Calculated properties

Crystal & Symmetry & System & Theory & Result \\
\hline
ordered Zr$_{0.5}$Ti$_{0.5}$PtSi$_2$ & Pm & - & PBE & heat of formation -0.6 eV/atom \\
C$_3$Si$_5$ & Cm & - & PBEsol & N(E) within ~0.2 eV of E$_F$ 0.165 states/eV per atom \\
zinc tetraphosphide (ZnP$_4$) & P2$_1$/c & - & PBEsol & compression modulus 68 GPa \\
CdCoSe$_2$ & Cm & - & MACE-MPA-0 (machine-learned potential) & heat of formation -0.2 eV/atom \\
GeLa$_2$O$_7$Si & Cm & - & PBEsol & atomic volume 15 A^3/atom \\
Ge5Si2C & P3m1 & - & MACE-MPA-0 (machine-learned potential) & atomic volume 20 A^3/atom \\
L12 Ag$_3$Mg & - & (001) in-plane biaxial strain of +1% & MACE-MPA-0 (machine-learned potential) & softest optical mode frequency at q = 0 (negative if unstable) 87.89 1/cm \\
ordered GaSb$_{0.75}$As$_{0.25}$ & P$\bar{4}$3m & -2% [001] uniaxial strain & PBEsol & density 5.539 g cm⁻³; mean nearest-neighbor separation 2.553 Å; smallest first-neighbour distance of antimony 2.627 Å; distance from antimony to the furthest atom in its first coordination sphere 2.629 Å; mean transverse strain ε$_{trans}$ 0.663 % \\
S$_3$SeTaW & P3m1 & - & PBE & N(E) within ~0.2 eV of E$_F$ 0.427 states/eV per atom \\
SSeTi & - & two-dimensional (2D) nanosheet, in the SnSSe lattice & HSE06 & ionization potential (IP) 6.4 eV \\
N$_8$Sn$_3$Zr$_3$ & R$\bar{3}$m & - & SevenNet-0 (machine-learned potential) & heat of formation -0.6 eV/atom \\
C$_2$N$_2$Ti$_3$V & R3m & - & PBEsol & atomic volume 9 A^3/atom \\